DFT results

formula, symmetry, method, mean Nb-site bond distance (CN = 12) [Å]
NbAg4, C2/m, PBEsol, 2.868
Nb2Fe3Ni4, C2/m, PBEsol, 2.575
NbCo2, C2/m, PBEsol, 2.623
Nb4Pt2In5, P2/m, r2SCAN, 2.978